Calculated properties

hybrid DFT (HSE06) predicts that GaZn₂NaO₄ (I4̄2m) (-1% biaxial strain in the (110) plane) has a calculated minimum direct band gap of 3.362 eV.

DD-r2SCANH gives orthorhombic perovskite yttrium indate (+1.6% biaxial strain in the (010) plane) a calculated minimum direct band gap of 5.205 eV.

TPSSh gives PbZnS2 (Pmn21) a calculated minimum direct band gap of 2.721 eV.

hybrid DFT (HSE06) predicts that Mg₂Na₂Si₂O₇ (P3̄1m) has a calculated minimum direct band gap of 5.861 eV.

DFT (r2SCAN) predicts that MgAs2O6 (P-31m) (-0.8% uniaxial strain along [11-20]) has a calculated minimum direct band gap of 4.264 eV.

DFT (r2SCAN) gives WSnO4 (Pnna) (+2.25% biaxial strain in the (100) plane) (remark: doubtful: two programs disagree under PBEsol) a calculated minimum direct band gap of 1.673 eV. In the lab, unstrained WSnO4 (β, P213) shows a band gap of 2.7 eV (approximate).

DD-r2SCANH predicts that Rb6Au2IBr3 (C2) (on the lattice of Cs6Au2IBr3) has a calculated minimum direct band gap of 5.193 eV.

HSEsol gives InAlRaTe₄ (I222) a calculated minimum direct band gap of 2.176 eV.

hybrid DFT (HSE06) gives Rb₄STe (R3̄m) a calculated minimum direct band gap of 2.672 eV.

hybrid DFT (HSE06) predicts that HfInF₅ (Imm2) has a calculated minimum direct band gap of 4.737 eV.

hybrid DFT (HSE06) predicts that Hg₄MgSe₄Te (I4̄m2) has a calculated minimum direct band gap of 0.248 eV.

DFT-PBEsol gives Sc₂CF₂ (P3̄m1) a calculated minimum direct band gap of 1.341 eV.

SCAN gives InRb₂SbTe₄ (P2/m) (on the lattice of Rb2YSbTe4) a calculated minimum direct band gap of 1.002 eV.

DFT (r2SCAN) gives bct elemental silicon (I4/mmm) (+1.5% uniaxial strain along [001], other dimensions held) a calculated minimum direct band gap of 0.386 eV. In the lab, unstrained Si (phase not stated) shows a smallest direct gap of 3.4 eV (4.2 K, at Γ point).

SCAN0 gives ZrLiKF₆ (P312) a calculated minimum direct band gap of 10.74 eV.

DFT (LDA) predicts that BiSrK (F4̄3m) has a calculated minimum direct band gap of 1.153 eV.